KInH2O2 [Pm, #6]
functional: DFT-PBEsol
⟨d_NN⟩ (In site, 9-fold coordination): 2.673 Å